Task: estimate the r2SCAN+rVV10 result for the reaction H2O(g) → O(surface) + H2(g) on O-adsorbed Cu(111) (θ = 4.6 O/nm², initially adsorbate-free surface) (0.66 nm² slab cell) (remark: this method missed its lab check).
Answer: mean reaction energy (from zero up to this coverage) 0.59 eV

Q: What does PBE0-D3(BJ) give for the gas-phase reaction Ga(OtBu)3 + NH3 → Ga(NH2)(OtBu)2 + tBuOH?
A: The magnitude of the transition state's imaginary frequency is 1137 cm-1, the N-H distance in the transition state (breaking bond) is 1.345 Å, the Ga-O distance in the transition state (breaking bond) is 1.978 Å, the O-H distance in the transition state (forming bond) is 1.183 Å and the Ga-N distance in the transition state (forming bond) is 1.955 Å.

Task: estimate the optB88-vdW//rev-vdW-DF2 result for CHC(O)CHCC(C)CC(ads) → CCC(C)CCHC(C)O(ads) + H(ads) on the Ru(10$\bar{1}$1) surface (remark: the same calculation in rev-vdW-DF2 missed its lab check).
Answer: activation barrier from the adsorbed reactant 0.70 eV

Q: What does rev-vdW-DF2 give for SiH$_{2}$F adsorbed on Si-terminated t-WSi$_{2}$(112) (remark: some starts fell apart, so it may be short-lived)?
A: The shortest bond from adsorbate Si to surface Si is 2.34 Å, the F-Si bond length within the adsorbate is 1.62 Å and the Si-H bond length within the adsorbate is 1.50 Å.